* VNbC2 in P-6m2, No. 187: r2SCAN resistivity at 300 K 25.9 μΩ cm
* TaIrRhAl in I-4m2, No. 119: PBEsol resistivity at 300 K 30.9 μΩ cm
* LaScZn4 in P6/mmm: PBEsol resistivity at 300 K 66.9 μΩ cm
* NbRu2In in Fm-3m, No. 225: PBEsol (remark: doubtful) resistivity at 300 K 27.6 μΩ cm
* MgRhCu2 in P4/mmm, No. 123: PBEsol resistivity at 300 K 7.7 μΩ cm
* Ru4PtAl5 in P4/mmm, No. 123: PBEsol resistivity at 300 K 11.6 μΩ cm
* TiIn in Pmma, No. 51: PBEsol resistivity at 300 K 36.3 μΩ cm
* V6IrGa in Pm-3: r2SCAN resistivity at 300 K 78.8 μΩ cm
* TiNbGa6 in P4/mmm, No. 123, using the TiNbAl6 cell parameters: r2SCAN resistivity at 300 K 21.7 μΩ cm
* Ti6AgTe2 in P-62m, No. 189: r2SCAN resistivity at 300 K 67.5 μΩ cm
* Mg2NiAg in P4/mmm, No. 123: PBEsol resistivity at 300 K 4.9 μΩ cm
* CaCu2GeSi in I4mm, No. 107: PBEsol resistivity at 300 K 9.0 μΩ cm
* LaCoBN in P4/nmm, No. 129: r2SCAN resistivity at 300 K 31.9 μΩ cm
* Hf2NbRu2Cu in P4mm, No. 99: PBEsol resistivity at 300 K 39.5 μΩ cm
* PdAgN2 in R-3m, No. 166: PBEsol (remark: doubtful) resistivity at 300 K 124.9 μΩ cm
* ZrZnGa in C2/m, No. 12: r2SCAN resistivity at 300 K 26.7 μΩ cm
* Sr2CuAl in R3m, No. 160: PBEsol resistivity at 300 K 49.0 μΩ cm
* La2Ag3Ga in Cm, No. 8: PBEsol resistivity at 300 K 64.9 μΩ cm
* ZrAgAl2 in P4/mmm, No. 123, using the ZrCuAl2 cell parameters: PBEsol resistivity at 300 K 11.2 μΩ cm
* LaAg4In in Cmmm, No. 65: PBEsol resistivity at 300 K 21.4 μΩ cm
* ZrWN in Imma, No. 74: PBEsol resistivity at 300 K 24.3 μΩ cm
* Pd5CdAs in P4/mmm, No. 123: PBEsol resistivity at 300 K 8.7 μΩ cm
* AuCu7 in Fm-3m, No. 225: PBEsol resistivity at 300 K 2.8 μΩ cm
* CoPtAl5 in Cm, No. 8, using the CoNiAl5 cell parameters: r2SCAN resistivity at 300 K 12.8 μΩ cm